Simulation summary

r²SCAN gives the (100) surface of tetragonal Al4Ge2RhY2 (I4/mmm) (4.2 Å thin film) a work function Φ of 3.9 eV.

HSE06 gives the (100) surface of tetragonal C4HfZr4 (I4/m) (11.1 Å thin film) a work function Φ of 3.1 eV.

r2SCAN+rVV10 predicts that the (11-20) surface of ZrTiNi2Ge2 (R3m) (6.0 Å film) has a work function Φ of 4.2 eV.

r2SCAN+D3(BJ) predicts that a sheet of monoclinic Pt3Se7TaTe (Pm) (2 ML) (remark: doubtful) has a work function Φ of 4.8 eV.

r²SCAN predicts that a (101) film of Fe4CoSi (about 11 Å thick (on the ordered crystal's own axes)) has a work function Φ of 4.1 eV.

HSE06 predicts that the (100) surface of tetragonal Fe2NiPt (I4/mmm) (3.6 Å thin film) has a work function Φ of 4.5 eV.

N12 gives the (001) surface of orthorhombic GaRh5Y6 (Immm) (21.7 Å thin film) a work function Φ of 3.0 eV.

PBEsol predicts that the (10-10) surface of hexagonal Ag3Al2Au3 (P-62m) (6.3 Å thin film) (remark: doubtful) has a work function Φ of 4.7 eV.

rSCAN gives the (11-20) surface of NaRhS2 (P-3m1) (3.6 Å film) (remark: doubtful) a work function Φ of 5.1 eV.

HSE06 gives the (001) surface of orthorhombic GePtSc (Pnma) (3.7 Å thin film) a work function Φ of 3.1 eV.

PBEsol gives the (100) surface of tetragonal GdTe2 (gadolinium ditelluride) (P4/nmm) (11.0 Å thin film) a work function Φ of 5.0 eV.

LDA gives the (100) surface of Ti2ZnAl3 (Cmmm) (3.8 Å film) a work function Φ of 3.8 eV.